Simulation summary

Au2BrCl [C2/m, #12] was studied in r2SCAN+rVV10, where its magnetic moment equals 0.00 μB per atom.
Cs2C7N10 [P1] was studied in DFT-r2SCAN, where its magnetic moment equals 0.00 μB per atom.
Within HSE06+D3, EuAsO4 [I41/amd] is found to have a magnetic moment of 1.00 μB per atom.
Within DFT-PBE, RhScSi2 [Pnma, #62] is found to have a magnetic moment of 0.00 μB per atom.